Simulation summary

r2SCAN+SOC run on HfZrB2 (Amm2) (remark: doubtful: it includes the strain energy of another functional's geometry) finished: mixing energy relative to HfB and ZrB in the Cmcm structure = 4.337 meV per atom
MS0 run on InGa3P3As (R3m), ε_biax = -1.5% in the (0001) plane, all other strains zero (remark: doubtful: the differences between the cells may be largely numerical noise or rounding) finished: E(ε) − E(0) = 4.619 meV per atom
hybrid DFT (HSE06) run on Ba2Ca2Au4As3P (Cm), at 1 gigapascals finished: volume = 24.0 A^3/atom
hybrid DFT (HSE06) run on K2AgNbO4 (I-4) finished: computed energy gap = 3.87 eV